Calculations on Sn2Ge8Se5STe4 (Amm2, No. 38) with LDA (remark: doubtful: it includes the strain energy of another functional's geometry) yield an excess enthalpy over a mechanical mixture of I4mm SnGe4Se3Te2 and I4mm SnGe4S3Te2 of -3.667 meV atom⁻¹.